{"formula": "monoclinic HfO2", "sg": "P21/c", "case": "Sr on Hf's site next to Ti on Hf's site, charge -1, spin 1/2, about C1 symmetry, nucleus: Hf with 7 O at 2.02 to 2.30 Å, 2.13 Å from the atom with the most spin", "xc": "DD-PBE0 on HSE06 geometries", "remark": "this charge is never the stable one; the isotropic part lacks core polarization", "isotropic hyperfine coupling constant of ¹⁷⁷Hf [MHz]": -11.1, "¹⁷⁷Hf anisotropic hyperfine parameter b (A∥ = a + 2b) [MHz]": 0.75}